La3Ga2Ge4 [C2/m], (001) slab, thickness t = 8.5 Å / DFT (PBEsol) / E_vac − EF: 4.0 eV
Hf2MoPd [Fm-3m], (110) slab, thickness t = 11.5 Å / DFT (PBEsol) / surface formation energy: 2.3 J m⁻²
Ba2Se3 [I41md], (110) slab, thickness t = 12.8 Å / hybrid DFT (HSE06) / surface formation energy: 0.3 J m⁻²
Ti6V6Cr2Cu [Fmmm] / r2SCAN+rVV10 (remark: doubtful) / calculated bandgap energy: 0.0 eV
WSi4C5 [R3m], W-site Nb (Nb_{W}), sublattice concentration 1/4 / hybrid DFT (HSE06) (remark: doubtful: it includes the strain energy of another functional's geometry) / ΔE_sub: -1.3 eV
MgZr6Bi2 [P-62m] / DFT (PBEsol) / calculated bandgap energy: 0.0 eV
Mn6Fe3Co2Ni [Cm] / DFT (r2SCAN) / density of states within about 0.4 eV of the Fermi energy: 1.271 states/eV per atom / alloy formation enthalpy from the Cm parent compounds Mn2FeNi and Mn2FeCo: 0.324 meV per atom
cinnabar HgTe, Hg-site vanadium, sublattice concentration 1/12 / DFT (r2SCAN) / ΔE_sub: -0.2 eV
Pd2Te2SeS, Se-site B (B_{Se}) in a sheet, sublattice concentration 1/4 / rVV10 / ΔE_sub: 2.6 eV
MgPd2Au5 [Pbam], Au-site Cd (Cd_{Au}) (site 3 of 3), sublattice concentration 1/20 / DFT (PBEsol) / density of states within about 0.4 eV of the Fermi energy: 0.270 states/eV per atom
HfCrAs [P-62m] / r2SCAN+rVV10 / formation energy: -0.6 eV per atom
FePtNi2 [P4/mmm] / r2SCAN+rVV10 / density of states within about 0.4 eV of the Fermi energy: 0.603 states/eV per atom / electron spin polarization in an energy window around EF: -60.19 % / maximum atom-resolved spin moment: 3.376 μ_B
Li3Ce2C4O12F [P63/mmc] / MGGAC / net spin moment: 0.1 μB/atom
V5Mo4Rh [P4/mmm], (110) slab, thickness t = 4.3 Å / DFT (PBEsol) / calculated bandgap energy: 0.0 eV
Mg2Pd2Pt4B [I4/mmm] / DFT (r2SCAN) / formation energy: -0.7 eV per atom
ordered WS1.5Te0.5 [C2/m], 2D sheet, N = 2 layers / DFT (LDA) / cleaving energy: 0.3 J m⁻²